Computed values

Within HSE, AgZn2AlTe4 (space group I-42m) is found to have a theoretical E_g of 2.08 eV.
Al3RhO6 (space group P21/c) was studied in r2SCAN+rVV10, where its volume per atom equals 9.9 Å3/atom.
Within r²SCAN, TaB6 (space group P3m1) (no spin) is found to have a density of 6.75 g/cm3, a cohesive energy (E_coh) of 6.69 eV atom⁻¹ and a DOS at the Fermi level of 0.095 per eV per atom.
ZrTiVO₆ (space group Pna2₁, #33) was studied in r2SCAN+U (remark: the magnetic order is undecided), where its net magnetic moment μ equals 0.11 μB/atom.
Within r²SCAN, Ca2RhSi (space group Cc) is found to have a volume per atom of 23.7 Å3/atom.
Within r²SCAN, AlGe (space group Cmcm) is found to have a formation enthalpy of 0.02 eV atom⁻¹.
Within r2SCAN+rVV10, BiNbSbSe₆ (space group P-1, #2) is found to have a density of 6.07 g/cm3, a decomposition energy (negative if stable) of 68 meV atom⁻¹ and a cohesive energy (E_coh) of 3.64 eV atom⁻¹.
La₄Nb₆O₁₉ (space group I23, #197) was studied in r²SCAN (remark: the magnetic order is undecided), where its largest local moment equals 0.13 μB and its μ_0M equals 0.06 T.
Within r2SCAN+rVV10, Zn₃O₂Se (space group P6₁, #169) is found to have a density of 5.84 g/cm3, a decomposition energy (negative if stable) of 117 meV atom⁻¹ and a cohesive energy (E_coh) of 3.51 eV atom⁻¹.
Within r²SCAN, NaMnCrTe₃ (space group P-6c2, #188) is found to have a theoretical E_g (direct) of 0.67 eV.
Within r2SCAN+rVV10, HfCo2Bi (space group Fm-3m) is found to have a net magnetic moment μ of 0.65 μB/atom.
LaNi2NO5 (space group P1) was studied in r2SCAN+U, where its density equals 5.13 g/cm3 and its decomposition energy (negative if stable) equals 62 meV atom⁻¹.
Within r2SCAN+rVV10, Cu(OH)Br (space group P2₁/c, #14) is found to have a formation enthalpy of -0.76 eV atom⁻¹.
NiOs₂O₆ (space group P4₂/mnm, #136) was studied in r2SCAN+U, by a search for non-collinear orders, where its net magnetic moment (non-collinear calculation) equals 1.35 μB per formula unit.
Within r²SCAN, Sc₂Mo₃Mn₄Al₃C₆ (space group P-62m, #189) is found to have a formation enthalpy of -0.31 eV atom⁻¹.
CaIr₂O₅ (space group Cmc2₁, #36) was studied in r²SCAN, where its formation enthalpy equals -1.50 eV atom⁻¹.